Computed values

## Si nitride Si-N scission by H3PO4 (Si(NH2)2F-NHSiH3 cluster, aqueous phase), plus 4 explicit H2O, etchant conc. 1 M, proceeding associatively
PBE0-D3(BJ)/SMD//B3LYP-D4 results
remark: this method missed its lab check; probably overstates the barrier, as another protonated group would leave first; ωB97M-V's Si-N barriers are far below those from measured etch rates
ΔG‡ at 25 °C (maximum rise in G from the reactants or any prior minimum): 38.2 kJ/mol
decadic logarithm of the Eyring–Polanyi rate per bond in s⁻¹ at 25 °C with etchant at 1 mol dm⁻³: 6.1

## underdense amorphous InGaZnO4 of density 4.75 g/cm³, O atom (neighbours Ga at 1.82 Å (which has 3 O), Ga at 1.89 Å (4 O), In at 2.22 Å (5 O); 2.98 Å from the defect) at an O vacancy (charge +2; the missing O was bonded to 1 Ga and 2 Zn; nearest metals Ga at 2.5 Å, Zn at 2.8 Å, Zn at 2.9 Å, In at 3.0 Å and Ga at 3.7 Å), 1 eV broadening applied, energy calibrant: measured ZnO peak
r2SCAN with a full core hole results
remark: such values missed their lab check; a learned potential made the glass
O K-edge onset energy (σ = 0.25 Mb): 531.46 eV
centroid energy of the O K-edge absorption spectrum between 528 and 548 eV: 538.49 eV
oxygen K-edge absorption peak energy (1st of 4 peaks): 533.2 eV
O K-edge absorption peak energy (2nd of 4 peaks): 536.7 eV
position of the 3rd of 4 oxygen K-edge X-ray absorption peaks: 539.6 eV
O K-edge NEXAFS peak position (4th of 4): 544.1 eV

## amorphous multicomponent oxide with In, Ga and Zn cations in a mole ratio of 5:1:6, Zn atom (neighbours O at 1.97, 2.02, 2.02 and 2.05 Å; H at 1.78 Å; nearest metal Zn at 2.76 Å; 1.78 Å from the defect) at interstitial H (charge 0; as H on metal; nearest metals Zn at 1.8 Å, Zn at 1.9 Å, In at 2.1 Å, Zn at 2.1 Å and In at 3.2 Å)
HSE06 on r2SCAN geometries results
remark: a learned potential made the glass; the structure isn't a minimum in HSE06; the isotropic part lacks core polarization; this form is never the stable one in HSE06
isotropic ⁶⁷Zn hyperfine coupling constant: -30.8 MHz
smallest-magnitude ⁶⁷Zn A-tensor principal component: -17.7 MHz
intermediate-magnitude principal component of the zinc-67 hyperfine interaction: -34.9 MHz
⁶⁷Zn hyperfine principal value (largest in magnitude): -39.9 MHz

## •Ge≡O3 defect near the GeO2/Ge(001) interface, 3.7 Å into the amorphous GeO2 from interface 2, total charge 0, reaction: Ge-H + H′2 → Ge-H′ + HH′
RPBE results
remark: one path at one site in one model; not checked against measurements
E_rel of the initial state (ref. charge-neutral passivated site alone and free H2): 0.08 eV
transition-state energy relative to the isolated neutral passivated site and gas-phase H2: 3.40 eV